formula  case  theory  theoretical E$_{g}$ [eV]  measured
wurtzite AlN  uniaxial strain ∥ [0001]: -1%  HSE03  5.28  unstrained AlN (wurtzite, P63mc): band gap 5.9 eV (300 K)